First-principles data

Formula & Space group & System & Theory & Remark & Surface energy per unit area [J m⁻²] \\
\hline
BaSnO$_3$ (barium tin oxide) & R-3, rhombohedral & (11-20) surface, 11.4 Å film & rigid-ion Morse (force field) & - & 1.1 \\
Sc$_2$InN (001) surface & Cmcm, orthorhombic & 11.2 Å film & DFT-PBEsol & - & 1.1 \\
La$_2$Ni$_3$ (110) surface & Cmce, orthorhombic & 6.6 Å film & DFT-r2SCAN & doubtful: it includes the strain energy of another functional's geometry & 1.1 \\
Cs$_4$ZnAs$_2$ (11-20) surface & R-3m, rhombohedral & 6.2 Å film & optB88-vdW & doubtful: it includes the strain energy of another functional's geometry & 0.3 \\
Ti$_8$ZnSb$_2$ (001) surface & C2/m, monoclinic & 19.1 Å film & MACE-MPA-0 (machine-learned potential) & - & 1.2 \\
Mg$_8$Au$_3$Bi$_2$ (010) surface & Cmmm, orthorhombic & 21.9 Å film & DFT-PBEsol & - & 0.6 \\
Rb$_2$NiS$_2$ (100) surface & Immm, orthorhombic & 10.3 Å film & DFT (LDA) & doubtful: it includes the strain energy of another functional's geometry & 0.8 \\
ZrPd$_4$Al$_3$ (10-10) surface & R-3m, rhombohedral & 5.0 Å film & DFT-PBEsol & - & 1.6 \\
Rb$_4$GaI$_5$ (100) surface & I4, tetragonal & 16.9 Å film & PET-OMat-S (machine-learned potential) & - & 0.1 \\
Ti$_2$V$_3$C$_4$ (001) surface & C2/m, monoclinic & 12.7 Å film & vdW-DF3-opt1 & doubtful: it includes the strain energy of another functional's geometry & 2.5 \\
Ti$_4$C$_2$PSe (11-20) surface & P-6m2, hexagonal & 4.8 Å film & SOGGA & doubtful: it includes the strain energy of another functional's geometry & 2.5 \\
MgZrNi$_2$ (010) surface & Amm2, orthorhombic & 6.7 Å film & DFT-HSE06 & doubtful: it includes the strain energy of another functional's geometry & 1.7 \\
Ta$_3$W$_2$Mo (110) surface & P4/mmm, tetragonal & 9.1 Å film & vdW-DF-cx & doubtful: it includes the strain energy of another functional's geometry & 3.4 \\
PdPtSb2 & P-3m1 & (10-10) surface, 14.3 Å film & DFT-PBEsol & - & 0.8 \\
BaTlSb & P63mc & (11-20) surface, 9.7 Å film & DFT-HSE06 & - & 0.4 \\
PtB (platinum monoboride) & P-3m1, trigonal & (11-20) surface, 6.1 Å film & PET-OMat-S (machine-learned potential) & - & 1.5 \\
Co$_2$NiAl$_4$ (11-20) surface & R3m, rhombohedral & 5.4 Å film & EAM (force field) & - & 2.2 \\
MnCo$_4$Ga$_5$ (110) surface & P4/mmm, tetragonal & 7.9 Å film & DFT-r2SCAN & - & 1.4 \\
TiZn (101) surface & P4/mmm, tetragonal & 4.5 Å film & DFT-HSE06 & doubtful: it includes the strain energy of another functional's geometry & 1.8 \\
Pt$_3$AuSb$_8$ (0001) surface & R-3, rhombohedral & 11.3 Å film & DFT-PBEsol & - & 1.2 \\
Fe$_7$Pt$_6$ (10-11) surface & R-3m, rhombohedral & 4.1 Å film & PET-OMat-S (machine-learned potential) & - & 1.9 \\
Ca2GaSi & Amm2 & (010) surface, 4.4 Å film & vdW-DF-cx & doubtful: it includes the strain energy of another functional's geometry & 1.1 \\
BeHgS2 & R3m & (11-20) surface, 3.7 Å film & MS-PBEl & doubtful: it includes the strain energy of another functional's geometry & 0.0 \\
Zr$_4$N$_5$ (001) surface & C2/m, monoclinic & 6.8 Å film & r²SCAN+rVV10 & - & 1.6 \\
TiPt2Ga & P63/mmc & (10-10) surface, 3.6 Å film & DFT-r2SCAN & - & 2.3 \\
KTl$_2$Br$_3$ (010) surface & Immm, orthorhombic & 9.8 Å film & r²SCAN+SOC & doubtful: it includes the strain energy of another functional's geometry & 0.1 \\
Ti$_3$FeRh$_2$ (110) surface & P4/mmm, tetragonal & 8.2 Å film & r²SCAN+rVV10 & - & 2.5 \\
TaPt (110) surface & P4/mmm, tetragonal & 13.8 Å film & DFT-r2SCAN & - & 2.8 \\
TlNiO$_3$ (thallium nickelate) & Pnma, orthorhombic & (001) surface, 10.4 Å film & DFT-HSE06 & doubtful: it includes the strain energy of another functional's geometry & 0.9 \\
Ba4BiI5 & Immm & (100) surface, 10.3 Å film & DFT-PBEsol & - & 0.4 \\
Hg$_3$S$_2$Se (010) surface & Cmc2$_1$, orthorhombic & 10.9 Å film & BEEF-vdW & doubtful: it includes the strain energy of another functional's geometry & 0.2 \\
Mg$_3$Pr (110) surface & Fm-3m, cubic & 5.2 Å film & PBEsol+SOC & doubtful & 0.9 \\